First-principles data

r2SCAN predicts that the Si_Y-Ge_Y associate in cubic yttrium oxide (charge +2, C1 symmetry, atom: the defect's Si, with 4 O as neighbours) has a single-atom (Einstein) wavenumber (stiffest axis, with all other atoms held) of 597 cm-1, a single-atom (Einstein) wavenumber (middle axis, with all other atoms held) of 593 cm-1 and a single-atom (Einstein) wavenumber (softest axis, with all other atoms held) of 555 cm-1.
ωB97X-D3(BJ) predicts that the gas-phase exchange reaction between SiH[N(CH3)2]3 and Zn(C2H5)2 to form Si(CH2CH3)[N(CH3)2]3 + ZnH(C2H5) has an activation entropy at 298 K and 1 bar (from separated reactants, singlet path) of -226.4 J/(mol K) and a zero-point contribution to the activation enthalpy (from separated reactants, singlet path) of 9.2 kJ/mol.
r2SCAN + a Boltzmann size-effect model predicts that orthorhombic LiIr3 (No. 44) ((100) top surface, current along [001], single crystal with fully diffuse surfaces) (remark: not checked against measurements; its bulk resistivity comes from a calculation that missed its lab check) has a square-wire resistivity at 295 K (5 nm wide) of 33.1 μΩ cm, a square-wire resistivity at 295 K (10 nm wide) of 24.8 μΩ cm and a square-wire resistivity at 295 K (20 nm wide) of 20.8 μΩ cm.
r2SCAN + a Boltzmann size-effect model gives WPt2 (Immm) ((100) top surface, current along [010], single crystal with fully diffuse surfaces) (remark: not checked against measurements; its bulk resistivity comes from a calculation that missed its lab check) a square-wire resistivity at 295 K (5 nm wide) of 46.5 μΩ cm, a square-wire resistivity at 295 K (10 nm wide) of 33.2 μΩ cm and a square-wire resistivity at 295 K (20 nm wide) of 26.6 μΩ cm.
G0W0@ωB97X-D3(BJ)//ωB97X-D3(BJ) predicts that gaseous AlMe3(NH3) (name: amminetrimethylaluminium) has a binding energy of occupied level 1 (counted from the highest, with levels of like energy grouped) of 9.3 eV.
r2SCAN on HSE06 geometries gives the Nb_Hf-F_O associate in m-hafnium oxide (charge 0, spin 1, on the O site with 3 Hf at a mean 2.08 Å, about C1 symmetry, nucleus: F with 2 Hf at 2.12 to 2.23 Å and 1 Nb at 2.22 Å, part of the defect, 2.22 Å from the atom with the most spin) a net spin on the atom (in its Voronoi cell) of 0.058 electrons.
PBEsol on HSE06 geometries gives the H_i-S_Si associate in diamond cubic silicon (charge 0, spin 1/2, about C3v symmetry, nucleus: Si with 4 Si at 2.35 to 2.37 Å, 3.81 Å from the atom with the most spin, mean of 6 alike) (remark: the cell is far too small for this state; the isotropic part lacks core polarization) an isotropic ²⁹Si hyperfine coupling a of -20.2 MHz and an axial ²⁹Si hyperfine coupling b (A∥ = a + 2b) of -0.84 MHz.
DD-PBE0 on HSE06 geometries predicts that Sc on Si's site in Si2N2O (Cmc21) (charge +1, spin 1, about C1 symmetry, nucleus: Sc with 1 O at 1.85 Å and 4 N at 1.97 to 2.87 Å, part of the defect, 2.17 Å from the atom with the most spin) (remark: not checked against measurements; the sign means little, as η is near 1) has a quadrupole coupling eQVzz/h of ⁴⁵Sc of 50.4 MHz.
HSE06 ΔSCF on r2SCAN+rVV10 geometries gives a Zn atom (in C2H5Zn; bonded to C, and to 2 O and Ga of the surface) of reacted ZnEt2 (split into C2H5Zn (on Ga and O) and C2H5 (on Ga)) on beta-Ga2O3 (010) (clean surface) (coverage 0.73 per nm²) (remark: its lab check passed, but had no case like this; the surface is metastable, as it has a lower form; its calibration, in a metal, may not carry over; other products may be lower) a core-level Zn 2p3/2 binding energy (from the vacuum level of the adsorbate-free surface, calibrated to one measured line) of 1028.72 eV.
LAK on r2SCAN geometries gives a Zn atom (bonded to 4 O; 2.95 Å from the defect) at interstitial H (charge +1; as a hydroxyl; nearest metals Ga at 2.4 Å, Zn at 2.4 Å, Ga at 2.9 Å, Zn at 3.0 Å and In at 3.3 Å) in amorphous mixed oxide of indium, gallium and zinc in the atomic proportions 2:1:2 (remark: such values missed their lab check; a learned potential made the glass) a quadrupole coupling C_Q of ⁶⁷Zn of 22.8 MHz.
HSE06 predicts that a Pb_Bi center in rhombohedral bismuth selenide (remark: a charge may not be stable; a further charge may be stable; this method missed its lab check) has a highest stable charge of 1 e and a lowest stable charge of -1 e.
r2SCAN+rVV10 predicts that HfO2:(Sr,Ta) in the polar Pca2₁ phase, on 6.25% and 12.5% of cation sites respectively (stress-free, one quasi-random Hf26Ta4Sr2O64 cell, uniform polarization reversal with the polar and spacer layers swapping roles) has a volume per cation site (at the transition state) of 35.53 Å³ and a calculated band gap (at the transition state) of 4.3 eV.